Calculated properties

Within DFT-PBEsol, germanium on the indium site (GeIn) in AgIn2SbTe2 [Cm] (site fraction 1/12) is found to have a substitution energy of 1.0 eV. Within DFT-r2SCAN, Hf substituting for Sb in Cu3SbS4 [Pmn21] (1 in 4) is found to have a substitution energy of -4.0 eV.